Crystal	Symmetry	Case	Method	Remark	Result
anatase (TiO2)	-	cobalt-for-titanium substitution (Co_Ti), net spin 1 μB at charge 0 and 2 μB at charge -1, in a metastable form at charge -1	HSE	the same atoms are lower as another defect; a lower electronic state was found	mass-weighted displacement ΔQ between the charge states (0/-1) 1.64 amu^½ Å; largest displacement of an atom between the charge states (0/-1) 0.16 Å
Si	-	gold–nitrogen complex (Au_Si–N_Si), net spin 1 μB at charge +1 and 2 μB at charge 0	HISS	the spin is unsure	mass-weighted displacement ΔQ between the charge states (+1/0) 1.77 amu^½ Å; largest displacement of an atom between the charge states (+1/0) 0.10 Å
monoclinic HfO2	P2_1/c	calcium–fluorine complex (Ca_Hf–F_i), net spin 1 μB at charge -2 and 0 μB at charge -3, in a metastable form at charge -3	r²SCAN	one charge is never the lowest (negative U)	mass-weighted displacement ΔQ between the charge states (-2/-3) 3.33 amu^½ Å; largest displacement of an atom between the charge states (-2/-3) 0.37 Å
baddeleyite (ZrO2)	-	oxygen self-interstitial (O_i), net spin 0 μB at charge 0 and 1 μB at charge -1	HISS	one charge is never the lowest (negative U)	mass-weighted displacement ΔQ between the charge states (0/-1) 5.76 amu^½ Å; largest displacement of an atom between the charge states (0/-1) 1.03 Å
cubic BN	F-43m	chromium-for-boron substitution (Cr_B), net spin 2 μB at charge +1 and 3 μB at charge 0	r²SCAN	-	mass-weighted displacement ΔQ between the charge states (+1/0) 1.04 amu^½ Å; largest displacement of an atom between the charge states (+1/0) 0.11 Å
ordered Hf0.5Zr0.5O2	Pc	aluminum-for-hafnium substitution (Al_Hf), net spin 2 μB at charge +1 and 1 μB at charge 0	HSE	the same atoms are lower as another defect	mass-weighted displacement ΔQ between the charge states (+1/0) 3.95 amu^½ Å; largest displacement of an atom between the charge states (+1/0) 0.47 Å
4H-SiC	P63mc	N on C's site next to interstitial N, on the hexagonal site of C, net spin 1 μB at charge +1 and 0 μB at charge 0, in a metastable form at charge +1	DD-r2SCAN	-	mass-weighted displacement ΔQ between the charge states (+1/0) 0.90 amu^½ Å; largest displacement of an atom between the charge states (+1/0) 0.10 Å
GaN	-	iron–tin complex (Fe_Ga–Sn_Ga), net spin 5 μB at charge +1 and 4 μB at charge 0, in a metastable form at charge 0	HISS	-	mass-weighted displacement ΔQ between the charge states (+1/0) 0.95 amu^½ Å; largest displacement of an atom between the charge states (+1/0) 0.09 Å
quartz (SiO2)	P3_221	carbon–fluorine complex (C_Si–F_O), net spin 0 μB at charge +1 and 1 μB at charge 0, in a metastable form at charge +1	HSE	it has rearranged away from the named sites	mass-weighted displacement ΔQ between the charge states (+1/0) 2.23 amu^½ Å; largest displacement of an atom between the charge states (+1/0) 0.27 Å
zircon-type HfSiO4	-	nitrogen-for-oxygen substitution (N_O), net spin 1 μB at charge +4 and 2 μB at charge +3	r²SCAN	it has rearranged away from the named sites; the same atoms are lower as another defect; one charge is never the lowest (negative U); the spin is unsure	mass-weighted displacement ΔQ between the charge states (+4/+3) 10.04 amu^½ Å; largest displacement of an atom between the charge states (+4/+3) 1.23 Å
In on Hf's site near the interface of amorphous HfO2 on amorphous In2O3	-	2.2 Å into the amorphous HfO2 from interface 1, at a site bonded to 6 O	HSE	one site in one model; a metastable level; involves a charge at which the stack's own anions bond to each other; this method missed its lab check; includes rebonding	mass-weighted displacement ΔQ between the charge states (+1/0) 10.4 amu^½ Å
rutile SnO2	-	nickel-for-tin substitution (Ni_Sn), net spin 1 μB at charge +1 and 0 μB at charge 0	HSE	-	mass-weighted displacement ΔQ between the charge states (+1/0) 2.75 amu^½ Å; largest displacement of an atom between the charge states (+1/0) 0.14 Å
sapphire (Al2O3)	-	gallium–hydrogen complex (Ga_Al–H_i), net spin 0 μB at charge -1 and 1 μB at charge -2	r²SCAN	-	mass-weighted displacement ΔQ between the charge states (-1/-2) 2.23 amu^½ Å; largest displacement of an atom between the charge states (-1/-2) 0.18 Å
monoclinic InGaZnO4	P2/m	nitrogen–tin complex (N_O–Sn_In), with its cations ordered, on the In site with 6 O neighbours at a mean 2.19 Å and the O site with 1 Ga + 3 In neighbours at a mean 2.15 Å, net spin 1 μB at charge +3 and 2 μB at charge +2, in a metastable form at charge +2	HISS	it has rearranged away from the named sites; one charge is never the lowest (negative U); the pair isn't bound at some charges	mass-weighted displacement ΔQ between the charge states (+3/+2) 7.19 amu^½ Å; largest displacement of an atom between the charge states (+3/+2) 0.61 Å
near-interface arsenic vacancy in the HfO2/In-terminated InAs(001) stack	-	1.9 Å into the InAs from interface 1, the upper cation-terminated (001) face of InAs against HfO2, at a site bonded to 4 In	HSE	one site in one model; one charge is only metastable; includes a wider rearrangement of the stack; not converged with the cell's size; this method missed its lab check; includes rebonding	mass-weighted displacement ΔQ between the charge states (+1/-1) 19.3 amu^½ Å
β-Si3N4	P6_3/m	hafnium–vacancy complex (Hf_Si–V_N), on the N site with 3 Si neighbours at a mean 1.73 Å, net spin 0 μB at charge -1 and 1 μB at charge -2, in a metastable form at charge -2	HSE	-	mass-weighted displacement ΔQ between the charge states (-1/-2) 1.38 amu^½ Å; largest displacement of an atom between the charge states (-1/-2) 0.08 Å
zinc-blende Si0.5Ge0.5	F-43m	vacancy–oxygen complex (V_Ge–O_i), an ordered alloy, net spin 1 μB at charge -1 and 0 μB at charge -2	DD-r2SCAN	the same atoms are lower as another defect	mass-weighted displacement ΔQ between the charge states (-1/-2) 2.38 amu^½ Å; largest displacement of an atom between the charge states (-1/-2) 0.13 Å
α-quartz GeO2	-	germanium vacancy (V_Ge), net spin 0 μB at charge 0 and 1 μB at charge -1, in a metastable form at charge 0	DD-r2SCAN	it has rearranged away from the named sites; one charge is never the lowest (negative U)	mass-weighted displacement ΔQ between the charge states (0/-1) 19.56 amu^½ Å; largest displacement of an atom between the charge states (0/-1) 1.75 Å
hexagonal La2O3	P-3m1	C on La's site, net spin 1 μB at charge 0 and 0 μB at charge -1, in a metastable form at charge 0	HISS	it has rearranged away from the named sites; one charge is never the lowest (negative U)	mass-weighted displacement ΔQ between the charge states (0/-1) 5.61 amu^½ Å; largest displacement of an atom between the charge states (0/-1) 0.87 Å
CdTe	-	ruthenium-for-cadmium substitution (Ru_Cd), net spin 1 μB at charge +1 and 2 μB at charge 0, in a metastable form at charge 0	DD-r2SCAN	a lower electronic state was found	mass-weighted displacement ΔQ between the charge states (+1/0) 8.28 amu^½ Å; largest displacement of an atom between the charge states (+1/0) 0.23 Å
GaAs	-	beryllium–vacancy complex (Be_Ga–V_Ga), net spin 0 μB at charge 0 and 1 μB at charge -1, in a metastable form at charge -1	HSE	the same atoms are lower as another defect; the spin is unsure; may be a broken-symmetry spin state	mass-weighted displacement ΔQ between the charge states (0/-1) 4.57 amu^½ Å; largest displacement of an atom between the charge states (0/-1) 0.34 Å
cubic Y2O3	Ia-3	Mn on Y's site, on the Y site with 6 O neighbours at a mean 2.28 Å, net spin 4 μB at charge +2 and 3 μB at charge +1	HSE	the same atoms are lower as another defect	mass-weighted displacement ΔQ between the charge states (+2/+1) 2.87 amu^½ Å; largest displacement of an atom between the charge states (+2/+1) 0.20 Å
interstitial H near the interface of ZrO2/SiO2 on Si(001)	-	2.7 Å into the amorphous SiO2 from interface 3, the second interface of SiO2 with ZrO2, bonded to 1 O at charge +1, bonded to 1 Si at charge -1	HSE	one site in one model; not converged with the cell's size; this method missed its lab check; includes rebonding	mass-weighted displacement ΔQ between the charge states (+1/-1) 20.2 amu^½ Å
H_i near Al2O3/As-terminated GaAs(001)	-	3.5 Å into the amorphous Al2O3 from interface 2, the lower As-terminated (001) face of GaAs against Al2O3, bonded to 1 O at charge +1, bonded to 1 Al at charge -1	HSE	one site in one model; its depth differs with its charge; this method missed its lab check; includes rebonding	mass-weighted displacement ΔQ between the charge states (+1/-1) 9.6 amu^½ Å